| Crystal | Symmetry | System | Theory | Remark | Result |
|---|---|---|---|---|---|
| Sn2ZrO6 | No. 162 | - | GGA-PBEsol | - | energy of formation -2.27 eV per atom |
| Cd3BeTe3S | No. 160 | - | HISS+SOC | - | calculated smallest direct gap 1.897 eV; hole mass (harmonic mean over directions) 0.371 m_e |
| CoRhZr4 | No. 97 | - | N12 | - | calculated band gap 0.00 eV |
| Sn4Hg2La3 | No. 12 | - | GGA-PBEsol | without LO-TO splitting | top optical phonon 163 cm⁻¹ |
| Zn6NiMn | No. 139 | at a pressure of 6 GPa | r²SCAN | - | reflectance at 589 nm 55.29 %; refractive index at 589 nm 2.273; extinction coefficient at 589 nm 3.102; refractive index at 193 nm 0.978; extinction coefficient at 193 nm 2.244 |
| MnCo2Pt9 | P4/mmm | - | GGA-PBEsol | - | volume 14.2 Å³ per atom |
| Zr3S2Se2Te2 | No. 156 | ordering with P3m1 symmetry, 17% of pairs unlike | HSE06+D3(BJ) | doubtful: it includes the strain energy of another functional's geometry | energy of formation -1.45 eV per atom |
| ordered MnRu2Sb0.25As0.75 | No. 221 | -2.25% uniaxial deformation along [001], cell otherwise fixed | r²SCAN | - | density of states within about 0.4 eV of the Fermi level 0.504 states/eV per atom; spin polarisation near the Fermi level 89.20 %; largest spin moment on one atom 3.694 μB; energy relative to the unstrained cell 8.371 meV/atom; uniaxial stress, positive in tension -8.627 GPa |